Simulation summary

crystal & system & method & interatomic distance r(Si-B) for the bond to the departing group [Å] & magnitude of the imaginary vibrational frequency [cm^-1] & forming Si–O bond distance [Å] & angle θ between the incipient bond and the bond to the leaving group (LG) [°] \\
\hline
the transition state in the aqueous oxidation of the Si-B bond of SiH2(OH)-BH3⁻ (a cluster model of boron-doped silicon) by peracetic acid with HF & 3 further explicit waters, etchant at 1 mol/L, its parts already together, one-step oxidation; at this point: Si-O forms, B-O forms, Si-B breaks and O-O breaks & B3LYP-D4/C-PCM & 2.044 & 585 & 2.382 & 72 \\